Computed values

[DFT (PBEsol)] Mn at the coincidence interface of Cu(111) with bcc Ta(110), interfacial solute density of one atom per 0.78 nm², 14:10 surface cells in coincidence at 10.2°, tantalum layer strained by 3.1% and -2.7% (remark: the same calculation in r2SCAN missed its lab check; an idealized interface, with no sites tried inside the Ta; the conductor would break within itself first): change in ideal work of separation per segregant atom, Rice-Wang thermodynamic model, segregant on the Ta fracture surface (negative if embrittling) = 0.55 eV
[transition-state theory on optB88-vdW//r2SCAN+rVV10] clean (110) facet of Mo, reaction Ru(EtCp)2 → Ru(EtCp)* + EtCp* (Ru(EtCp)2 = bis(ethylcyclopentadienyl)ruthenium) at a full inhibitor layer of butanethiol (bound by BuSH → C4H9S* + ½ H2; 5.9 per nm²), surface cell area 1.54 nm², p = 10 Pa (remark: not checked against measurements; from a constrained structure, not a true saddle; the inhibitors move aside, over an unknown barrier; with estimated vibrations): common logarithm of the forward reaction rate coefficient (per second, from the adsorbed state) at 250 °C = -68.0
[ωB97X-D3(BJ)] gaseous SiFClI⁻, singlet, anion of: chlorofluoroiodosilyl radical: q_Hirshfeld(Si) = -0.01 e, q_Hirshfeld(F) = -0.27 e, q_Hirshfeld(Cl) = -0.32 e, q_Hirshfeld(I) = -0.40 e
[ωB97M-V/SMD//B3LYP-D4] aqueous cleavage of the Si-O bond of Si(OH)2F-OSi(OH)3 (a cluster model of SiO2) by water (helped by NH4⁺), 3 additional explicit water molecules, 1 M etchant, associative mechanism (remark: this method missed its lab check): gas-phase electronic contribution to the activation free energy at 25 °C = -49.1 kJ mol⁻¹, implicit solvation term in ΔG‡ (25 °C) = 29.8 kJ mol⁻¹, contribution of the zero-point energy change to the free energy of activation at 25 °C = 12.9 kJ mol⁻¹, thermal enthalpy part of the Gibbs energy barrier at 25 °C = -9.7 kJ mol⁻¹, entropic barrier −TΔS‡ at 25 °C = 76.7 kJ mol⁻¹
[binary-encounter-Bethe (BEB) theory on Hartree-Fock orbitals with an ωB97M-V threshold] gaseous Ta(OMe)2, name: dimethoxotantalum (remark: not checked against measurements; Hartree-Fock's electronic state may differ from DFT's; a ground state's spin is unsure): peak total electron-impact ionisation cross-section = 13.8 Å², electron energy at the ionization cross section maximum = 74 eV
[PBEsol (partly with r2SCAN force constants) + T-matrix and Boltzmann transport] diamond cubic Si (Fd-3m, no. 227), In(Si) center, q = -1, defect density 1×10²⁰ cm⁻³, without phonon-carrier scattering (remark: the same calculation in r2SCAN missed its lab check on dopants that give free carriers): κ_lat at 300 K with boundary scattering (L = 20 nm) = 11.7 W/(m K), κ_lat at 300 K with boundary scattering (L = 100 nm) = 21.9 W/(m K), κ_lat at 300 K with boundary scattering (L = 1000 nm) = 33.4 W/(m K)
[transition-state theory on RPBE//r2SCAN+rVV10] a-SiO2 surface, OH coverage 4.1 nm⁻², etch step (*O)SiF3 + H2O(g) → *OH + SiF3(OH)(g) (H2O breaking the last Si-O back bond; once the site has reacted with 2 HF), site with one Si atom initially bonded to three F (1.57, 1.57, 1.57 Å) and one O (1.59 Å), 1.45 nm² surface cell (remark: r2SCAN+rVV10 missed its lab check on barriers; one patch of a glass that a learned potential made; one site of one small amorphous model; the surface is metastable, as it has a lower form): base-10 logarithm of the forward rate per unoccupied site in s⁻¹, from the gas at 1 Torr, 250 °C = -10.5, base-10 logarithm of the forward rate per unoccupied site in s⁻¹, from the gas at 1 Torr, 600 °C = -5.8, log10 k (k in s⁻¹) at 25 °C, starting from the adsorbed state = -15.2, log10 k (k in s⁻¹) at 250 °C, starting from the adsorbed state = -3.6, log10 k (k in s⁻¹) at 600 °C, starting from the adsorbed state = 2.5
[transition-state theory with Eckart tunneling on r2SCAN-D4//ωB97X-D3(BJ)] the gas-phase ligand exchange MoO2I2 + Al(CH3)3 → MoO2(CH3)I + Al(CH3)2I (remark: not checked against measurements; overstated, as the saddle lies below the reactants): log10 of the high-pressure-limit rate constant (cm³ molecule⁻¹ s⁻¹) at 100 °C = -10.1, log10 of the high-pressure-limit rate constant (cm³ molecule⁻¹ s⁻¹) at 200 °C = -11.2, log10 of the high-pressure-limit rate constant (cm³ molecule⁻¹ s⁻¹) at 300 °C = -11.9, log10 of the high-pressure-limit rate constant (cm³ molecule⁻¹ s⁻¹) at 400 °C = -12.4
[rev-vdW-DF2] the reaction SiF2I2* → SiF2I* + I* on Si-terminated C49-TiSi2(021) (axes a < c < b) (remark: not checked against measurements; a pose with a barely broken bond is lower): ΔE_r (each adsorbed species calculated separately) = -1.44 eV
[transition-state theory with Eckart tunneling on PW6B95-D3(BJ)//ωB97X-D3(BJ)] the gas-phase insertion WF6 + SiCl2 → W(SiCl2F)F5 (remark: the same calculation in ωB97M-V missed its lab check on rates; may be far slower at low pressure): log10 of the high-pressure-limit rate constant (cm³ molecule⁻¹ s⁻¹) at 100 °C = -19.9, log10 of the high-pressure-limit rate constant (cm³ molecule⁻¹ s⁻¹) at 200 °C = -18.7, log10 of the high-pressure-limit rate constant (cm³ molecule⁻¹ s⁻¹) at 300 °C = -17.9, log10 of the high-pressure-limit rate constant (cm³ molecule⁻¹ s⁻¹) at 400 °C = -17.3
[r2SCAN meta-GGA] amorphous In-Ga-Zn oxide (In:Ga:Zn = 3:1:1), O atom (neighbours Ga at 1.87 Å (which has 4 O), Ga at 1.91 Å (4 O), In at 2.22 Å (6 O), In at 2.46 Å (6 O); 2.22 Å from the defect) at an O vacancy (charge +2; the missing O was bonded to 1 In and 2 Ga; nearest metals Ga at 2.0 Å, In at 2.1 Å, Ga at 2.3 Å, Zn at 2.7 Å and In at 3.4 Å) (remark: not checked against measurements; a learned potential made the glass; without the cell's charged background, about 0.2 eV higher per unit of positive charge; with the core hole its sign may differ): initial-state O 1s core-level binding energy shift relative to the O average in the defect-free film = 0.82 eV, initial-state ΔBE(O 1s) vs. the same atom without the defect = 0.62 eV
[DD-r2SCAN] wurtzite GaN (P63mc), Sb on Ga's site, net spin 0 μB at charge +2 and 1 μB at charge +1 (remark: such barriers missed their lab check, and real ones can be far lower): E_b,p (classical, CC diagram, q = +1 before capture) = 0.99 eV
[HSE06 hybrid DFT] zinc-blende InAs (F-43m), Zr on In's site, charge +1: diagonal element of the isotropic on-site force-constant matrix of Zr = 11.8 eV/Å²
[harmonic transition-state theory on RPBE//rev-vdW-DF2] the reaction CH3CCH* → CH3C* + CH* on Al-terminated Al3Ti(110): log10 of the forward rate constant in s⁻¹ at 200 °C = 3.6, log10 of the forward rate constant in s⁻¹ at 300 °C = 5.3, log10 of the forward rate constant in s⁻¹ at 400 °C = 6.4, common logarithm of the rate constant of the back reaction in s⁻¹ per site, at 300 °C and unit coverages = 7.8, log10 of the fraction of gas-phase collisions with the surface that lead to reaction at 300 °C = -3.1
[PBE0-D3(BJ)//ωB97X-D3(BJ)] gas-phase dissociative electron attachment e⁻ + AuMe → Au + CH3⁻ (remark: not checked against measurements): thermodynamic energy threshold E_thr at 0 K = 2.64 eV
[harmonic transition-state theory on RPBE//rev-vdW-DF2] elementary step Si(CH3)2(CHCH2)* → Si(CH3)(CHCH2)* + CH3* on θ-CuAl2(001) with Al termination: log10 of the forward rate constant in s⁻¹ at 200 °C = 2.3, log10 of the forward rate constant in s⁻¹ at 300 °C = 4.2, log10 of the forward rate constant in s⁻¹ at 400 °C = 5.5, common logarithm of the rate constant of the back reaction in s⁻¹ per site, at 300 °C and unit coverages = 1.8
[r2SCAN+rVV10] unsupported (11-20) slab of corundum-type α-Al2O3 (space group R-3c) containing 8 cation layers, clean slab, indexed to a 4.8 × 4.8 × 13.0 Å bulk cell (remark: not checked against measurements): mean bond length in cation plane 1 from each surface, averaged over both sides = 1.851 Å, mean bond length in cation plane 2 from each surface, averaged over both sides = 1.900 Å, mean bond length in cation plane 3 from each surface, averaged over both sides = 1.899 Å, mean bond length in cation plane 4 from each surface, averaged over both sides = 1.899 Å
[LAK on r2SCAN geometries] amorphous In-Ga-Zn oxide (In:Ga:Zn = 1:2:1), Ga atom (bonded to 5 O at 1.92 to 2.08 Å), defect-free, quenched sample 2 (remark: such values missed their lab check; a learned potential made the glass): ⁷¹Ga quadrupolar coupling constant C_Q = 13.7 MHz
[HISS] interstitial O in a non-crystalline In-Ga-Zn mixed oxide (In:Ga:Zn = 1:1:4 by moles of metal), at a site where it rests at charge 0 as a peroxide ion, with O bonded to Zn at 2.09 Å, Zn at 2.48 Å, In at 2.58 Å, and O bonded to Zn at 2.07 Å, In at 2.20 Å, In at 2.23 Å, Fermi level at the conduction band minimum, against ½O2 (remark: a learned potential made the glass; not checked against measurements, and a related check on crystals missed; a single hole may be bound too weakly; one site in one model): defect formation energy, q = -1 = -0.10 eV
[HSE06-D3(BJ)//r2SCAN+rVV10] bare bixbyite In2O3(111), reaction In* + WCl6(g) → [1 W in In's place, with 3 Cl adsorbed]* + InCl3(g) at a top In atom (originally bonded to 5 O), 1.78 nm² cell (remark: not checked against measurements): conversion reaction energy = -6.03 eV
[CCSD(T)//ωB97X-D3(BJ)] the gas-phase dissociative ionization e⁻ + MeCpH → C5H5 (SMILES [C]1=CC=CC1) + CH3⁺ + 2 e⁻, parent molecule: 1-methylcyclopentadiene: thermodynamic energy threshold E_thr at 0 K = 14.38 eV
[r2SCAN meta-GGA] low-density amorphous InGaZnO4 (5.53 g/cm³), O atom (of a hydroxyl; neighbours In at 2.19 Å (which has 6 O), In at 2.20 Å (6 O); H at 0.965 Å; 0.97 Å from the defect) at interstitial H (charge +1; as a hydroxyl; nearest metals In at 2.7 Å, In at 2.7 Å, Ga at 2.9 Å, In at 3.6 Å and Ga at 4.0 Å) (remark: such values missed their lab check; a learned potential made the glass; the sign means little, as η is near 1): oxygen-17 quadrupolar coupling C_Q = -6.31 MHz, electric field gradient asymmetry parameter = 0.90
[transition-state theory on r2SCAN+rVV10] Cu2O(100) with 5.6 bridging OH per 100 Å² (model for the native oxide on copper), Hf(NO3)4 adsorbed, slab cell with a surface area of 1.43 nm² (remark: not checked against measurements): Arrhenius desorption activation energy of the intact molecule at 250 °C = 1.78 eV, log10 of the pre-exponential factor for molecular desorption in s⁻¹ at 250 °C = 19.6, decadic logarithm of the molecular desorption rate constant in s⁻¹ at 150 °C = -1.6, decadic logarithm of the molecular desorption rate constant in s⁻¹ at 250 °C = 2.5, decadic logarithm of the molecular desorption rate constant in s⁻¹ at 350 °C = 5.2, decadic logarithm of the molecular desorption rate constant in s⁻¹ at 450 °C = 7.2
[HSE06 (relaxed in HSE06) + transition-state theory with r2SCAN prefactors] a-Ga2O3 with interstitial H, 180-atom supercell, sample 8 (remark: a learned potential made the glass; the activation energy is too high, to judge by measurements): activation energy for defect diffusion (charge +1, 100–400 °C) = 1.28 eV, log10 of the diffusion prefactor in cm²/s (charge +1, 100 to 400 °C) = -1.8